DFT results

CsInP₂O₇ (space group P2₁/c, no. 14) / r2SCAN meta-GGA / static dielectric constant 6.5
Ba₂FeTaO₆ (space group Fm3̄m, no. 225), at T = 600 K / r²SCAN+U / median free path of the heat carriers 6.1 nm / median heat-carrier speed 2.8 km s⁻¹ / median lifetime of heat-carrying phonons 3.1 ps
wurtzite ZnS / r2SCAN meta-GGA / sum of the 0 K compliance matrix elements S11 and S12 6.32 1/TPa / S13 at 0 K -1.84 1/TPa / S33 at 0 K 7.76 1/TPa
RhPS (space group Pca21) / r2SCAN meta-GGA (remark: signs depend on the cell's orientation) / ionic contribution to the electro-optic coefficient r33 -0.37 pm/V / ionic contribution to the electro-optic coefficient r23 0.17 pm/V / ionic contribution to the electro-optic coefficient r13 -0.01 pm/V / ionic contribution to the electro-optic coefficient r51 -0.06 pm/V / ionic contribution to the electro-optic coefficient r42 -0.05 pm/V
Fe2Al3Si3 (space group P21/c), at 600 K / r2SCAN meta-GGA (remark: metallic, and in good metals electrons carry most of the heat; the lattice part leaves out scattering by electrons, so may be too high) / phonon thermal conductivity along the a axis 1.6 W m-1 K-1 / lattice thermal conductivity κ_l in the b direction 1.6 W m-1 K-1 / c-axis lattice thermal conductivity 1.8 W m-1 K-1
As₂Se₃ (space group P1̄, no. 2), n-type conduction / HSE06 + SOC / max. power factor/τ (T = 300 K) 7.6 ×10¹⁰ W/(m K² s) / max. power factor/τ (T = 600 K) 17 ×10¹⁰ W/(m K² s) / max. power factor/τ (T = 900 K) 22 ×10¹⁰ W/(m K² s)
PdAu₁₅ (space group P6̄m2, no. 187) / r2SCAN meta-GGA / max. phonon frequency 157 cm-1 / DOS-weighted average phonon frequency ω_av 86 cm-1 / T_D derived from the average phonon frequency 165 K / maximum phonon gap 0 cm-1 / zero-point energy (ZPE) 16.0 meV atom⁻¹ / specific heat c_v at 298 K 0.128 J g⁻¹ K⁻¹
NdVO3 (space group P-1) / r²SCAN+U / max. phonon frequency 685 cm-1 / DOS-weighted average phonon frequency ω_av 338 cm-1 / T_D derived from the average phonon frequency 649 K / maximum phonon gap 88 cm-1 / zero-point energy (ZPE) 62.9 meV atom⁻¹ / specific heat c_v at 298 K 0.403 J g⁻¹ K⁻¹